Simulation summary

Formula; Symmetry; Case; Functional; Remark; Result
rhombohedral NaLuS2; No. 166; Lu_{i}; r²SCAN with HSE06 band edges; further charges may be stable; "number of singly occupied orbitals in the +3 charge state 0.00; number of singly occupied orbitals in the +2 charge state 1; number of singly occupied orbitals in the +1 charge state 0.00"
hexagonal Ti3AlC2; No. 194; single iridium impurity atom; DFT-r2SCAN; "it replaces Al; with a chemical potential of -0.78 eV for the replaced atom"; solution energy relative to the elemental solute -0.52 eV